* ZnO (space group P6_3mc) doped with 8.8×10²⁰ cm⁻³ of Ga replacing 2.08% of the Zn atoms, periodic neutral impurities, r2SCAN lattice of the undoped host, spin-orbit coupling neglected: DFT (r2SCAN) (remark: the same calculation in HSE06 missed its lab check) EF − EV 2.250 eV, upward shift of the absorption onset energy 1.134 eV, optical effective mass of electrons m*_opt 0.437 m₀, bare plasma energy 1.67 eV
* SiGe (space group F-43m) doped with 3.7×10²⁰ cm⁻³ Sb occupying 1.56% of the Si sublattice, long-range-ordered alloy, regularly spaced neutral dopants, constrained to the pristine r2SCAN cell, no SO coupling: HSE06 on r²SCAN geometries (remark: this method missed its lab check) EF − EV 1.223 eV, optical effective mass of electrons m*_opt 0.326 m₀, bare plasma energy 1.24 eV
* InGaZnO₄ in the R3m structure with 25% Ce occupancy of the In positions (dopant density 3.1×10²¹ cm⁻³), Ga and Zn ordered into separate layers, periodic impurities in the neutral charge state, lattice vectors from r2SCAN before doping, SOC off: DFT (r2SCAN) (remark: the same calculation in HSE06 missed its lab check; dopant states pin the Fermi level, so the carrier count is an estimate) EF − EV 2.887 eV, upward shift of the absorption onset energy 1.146 eV
* Zr-doped InGaZnO₄ (R3m, 4% of Ga sites, 4.9×10²⁰ cm⁻³), Ga and Zn ordered into separate layers, periodic impurities in the neutral charge state, lattice vectors from r2SCAN before doping, SOC off: TASK on r²SCAN geometries (remark: the same calculation in HSE06 missed its lab check) EF − EV 3.397 eV, upward shift of the absorption onset energy 0.735 eV, optical effective mass of electrons m*_opt 0.374 m₀, bare plasma energy 1.35 eV
* heavily arsenic-doped Si₃Ge (P-4m2) with 12.5% germanium-site substitution (1.5×10²¹ cm⁻³), long-range-ordered alloy, regularly spaced neutral dopants, constrained to the pristine r2SCAN cell, no SO coupling: LAK on r²SCAN geometries (remark: the same calculation in HSE06 missed its lab check; the sampled k-points may miss some valleys) EF − EV 1.382 eV, optical effective mass of electrons m*_opt 0.474 m₀, bare plasma energy 2.09 eV
* Ia-3 phase of In₂O₃ with silicon incorporated at 3.12% of its indium sites (9.5×10²⁰ dopants per cm³), periodically repeated neutral dopants, site with 6 O neighbors and point symmetry -3, r2SCAN lattice constants of the pristine host, no SOC: TASK on r²SCAN geometries (remark: the same calculation in HSE06 missed its lab check; another form is close in energy, and other methods may prefer it) EF − EV 3.649 eV, upward shift of the absorption onset energy 0.994 eV, optical effective mass of electrons m*_opt 0.404 m₀, bare plasma energy 1.80 eV
* SnO₂ (P42/mnm) doped on the Sn site at an atomic ratio P/(P+Sn) of 4.17% (1.1×10²¹ cm⁻³), periodic neutral impurities, r2SCAN lattice of the undoped host, spin-orbit coupling neglected: HSE06 on r²SCAN geometries (remark: this method missed its lab check) EF − EV 3.772 eV, upward shift of the absorption onset energy 1.137 eV, optical effective mass of electrons m*_opt 0.375 m₀, bare plasma energy 2.06 eV
* Si-doped InGaZnO₄ (R3m, 6.25% of Ga sites, 7.7×10²⁰ cm⁻³), Ga and Zn ordered into separate layers, periodic impurities in the neutral charge state, lattice vectors from r2SCAN before doping, SOC off: TASK on r²SCAN geometries (remark: the same calculation in HSE06 missed its lab check) EF − EV 3.571 eV, upward shift of the absorption onset energy 0.903 eV, optical effective mass of electrons m*_opt 0.401 m₀, bare plasma energy 1.62 eV
* InGaZnO₄ in the R3m structure with 11.1% Ce occupancy of the Ga positions (dopant density 1.4×10²¹ cm⁻³), Ga and Zn ordered into separate layers, periodic impurities in the neutral charge state, lattice vectors from r2SCAN before doping, SOC off: TASK on r²SCAN geometries (remark: the same calculation in HSE06 missed its lab check; the band is ill-defined, so it's taken as rigid; dopant states pin the Fermi level, so the carrier count is an estimate) EF − EV 3.230 eV, upward shift of the absorption onset energy 0.566 eV
* ZnO (P63mc) with H on 2.08% of the O sites (8.8×10²⁰ cm⁻³), periodic array of neutral dopants, at the undoped r2SCAN lattice, site symmetry 3m, no spin-orbit coupling: DFT (r2SCAN) (remark: the same calculation in HSE06 missed its lab check; another form is close in energy, and other methods may prefer it) EF − EV 2.304 eV, upward shift of the absorption onset energy 1.188 eV, optical effective mass of electrons m*_opt 0.479 m₀, bare plasma energy 1.59 eV